At the PBEsol on HSE06 geometries level, substitutional Be on the Al site paired with the Al vacancy (Be<sub>Al</sub>–V<sub>Al</sub>) in wurtzite aluminum nitride (space group P6<sub>3</sub>mc, no. 186) (charge -1, spin 3/2, about Cs symmetry, nucleus: N with 3 Al at 1.85 to 1.86 Å, 3.47 Å from the atom with the most spin, mean of 2 alike) (remark: a state with opposed spins is lower; the ground state is unsure) shows an a<sub>iso</sub>(¹⁴N) of 7.45 MHz, a dipolar hyperfine coupling T of ¹⁴N (A∥ = A<sub>iso</sub> + 2T) of 7.67 MHz, an e²Qq/h (¹⁴N) of 3.22 MHz and a net spin within the atom's Voronoi cell of 0.520 electrons.